Simulation summary

formula  space group  method  calculated electronic band gap [eV]
Eu(OH)2Br  P21/m  r2SCAN+rVV10  0.00
orthorhombic metaboric acid (H₃B₃O₆)  -  HSE06 hybrid DFT  8.24